RPBE//rev-vdW-DF2 gives surface-bound Al(C2H5)3F on aluminum-terminated Al3Ti(110) (remark: the same calculation in rev-vdW-DF2 missed its lab check) a formation energy (against Al(s), CH4(g), HF(g) and H2(g)) of 3.32 eV.
HISS predicts that F on O's site in amorphous In-Ga oxide (In:Ga = 2:1) (at an O site originally bonded to Ga at 1.83 Å, In at 2.03 Å, In at 2.11 Å, Fermi level at the conduction band minimum, against ½F2 and ½O2) (remark: a learned potential made the glass; not checked against measurements; one site in one model; the ion has left its site, so it's more like an interstitial near a neutral vacancy) has a formation energy (charge -1) of 0.69 eV.
rev-vdW-DF2 gives SiH2 on Rh(111) (remark: this method missed its lab check; a bond is so stretched that an adsorbate may be little more than its pieces; some starts fell apart, so it may be short-lived) a formation energy (against SiH4(g) and H2(g)) of -1.78 eV.
optB88-vdW//rev-vdW-DF2 gives Ta(N(CH3)2)4N adsorbed on N-terminated ε-TaN(10-11) (remark: the same calculation in rev-vdW-DF2 missed its lab check; some starts fell apart, so it may be short-lived) a formation energy (against Ta(s), CH4(g), NH3(g) and H2(g)) of 1.48 eV.